First-principles data

## ScIn3O6 [R32], R32 order with 38% unlike pairs
TPSS results
remark: doubtful: it includes the strain energy of another functional's geometry
energy relative to the R3 order: -0.616 meV/atom

## rhombohedral InGa₃O₆ [No. 155]
DFT-PBE results
remark: doubtful: it includes the strain energy of another functional's geometry
energy relative to the R3 order: 19.70 meV/atom